Q: What does r²SCAN+rVV10 give for W in an interstitial position in Te-I (remark: this charge state isn't settled)?
A: The shortest W–Te bond length, q = +2 is 2.53 Å and the shortest W–Te bond length, q = 0 is 2.63 Å.

Q: What does DD-RSH-CAM give for a W-on-As substitution in α-As2Te3 (Wyckoff letter i, multiplicity 4, bonded to 6 Te, mean bond length 2.87 Å) (remark: this charge state isn't settled)?
A: The shortest W–Te bond length, q = +3 is 2.53 Å, the W off-site displacement, q = +3 is 0.01 Å, the shortest W–Te bond length, q = +1 is 2.74 Å, the W off-site displacement, q = +1 is 0.16 Å, the shortest W–As bond length, q = -1 is 2.61 Å and the W off-site displacement, q = -1 is 0.59 Å.